{"compound": "TbMn6P4", "space_group": "P-6m2", "method": "PBE", "energy of formation [eV per atom]": -0.70}
{"compound": "palladium gold germanide PdAuGe2", "space_group": "Pmn21, #31", "method": "r2SCAN", "remark": "doubtful: it includes the strain energy of another functional's geometry", "energy of formation [eV per atom]": -0.12}